Computed values

La3AgN3 (lanthanum silver nitride) (P4/mmm, #123) was studied in PBEsol, where its lowest optical phonon at the zone centre (negative if imaginary) equals 88.75 cm⁻¹.
Within LDA, HfN (hafnium nitride) (P6_3/mmc, #194) (NiAs-type starting geometry) is found to have a density of states within about 0.2 eV of the Fermi level of 0.363 states/eV per atom and a mean Fermi velocity of 4.989 10⁵ m/s.
Within PBEsol, Yb2FeH6 (Fm-3m) is found to have a median energy of the optical transitions of 6.689 eV, a Poisson's ratio (Hill average) of 0.206, a longitudinal speed of sound in a polycrystal of 4.058 km/s, a transverse speed of sound in a polycrystal of 2.470 km/s and an elastic Debye temperature of 395.4 K.
ordered Ga0.5Al0.5Sb0.25As0.75 (P3m1, #156) was studied in mBJ, where its hole mass (harmonic mean over directions) equals 0.281 m_e.